{"compound": "missing silicon atom near the interface of pseudomorphic Si0.75Ge0.25 on Si(001)", "system": "3.4 Å from interface 1 on the Si0.75Ge0.25 side", "method": "DFT (r2SCAN)", "remark": "one site in one model; shallow levels aren't counted; a nearby site is lower; a lower state of another sort isn't counted", "q(EF = E_VBM), Si0.75Ge0.25 [e]": 0.00, "thermodynamically stable charge state at EF = E_CBM in Si0.75Ge0.25 [e]": -2}